{"compound": "oxygen vacancy near the a-La2O3/a-HfO2 interface", "system": "4.3 Å into the amorphous HfO2 from interface 1, at a site bonded to 3 Hf", "method": "HISS", "remark": "one site in one model; the same calculation in HSE06 missed its lab check", "defect level (+1/0) above EV of a-La2O3 [eV]": 3.64}
{"compound": "oxygen vacancy near the a-La2O3/a-SiO2 interface", "system": "6.0 Å into the amorphous SiO2 from interface 1", "method": "hybrid DFT (HSE06)", "remark": "one site in one model; a metastable level; this method missed its lab check", "defect level (+2/+1) above EV of a-La2O3 [eV]": 0.67, "defect level (-1/-2) above EV of a-La2O3 [eV]": 4.32}